1. rhombohedral CuSc₂Zn₁₆ (R3m, #160): r2SCAN meta-GGA mean Bader charge (Sc) 1.53 e, mean Bader charge (Cu) -0.28 e, mean Bader charge (Zn) -0.17 e
2. CaAu2O4 (I41/a): r2SCAN meta-GGA field gradient Vzz (Ca) 1.12 ×10²¹ V/m², field gradient's asymmetry (Ca) 0.00, quadrupole coupling size (Ca) 1.10 MHz, highest NQR line (Ca) 0.237 MHz, field gradient Vzz (O) -14.3 ×10²¹ V/m², field gradient's asymmetry (O) 0.59
3. rhombohedral AmLi₈O₆ (R3̄, #148): r2SCAN meta-GGA mean electron mass 35.00 m_e
4. tetragonal C₄CoCsO₄ (I4̄, #82): r2SCAN meta-GGA electron mass (in the ab plane) 2.3 m_e, electron mass (along c) 2.4 m_e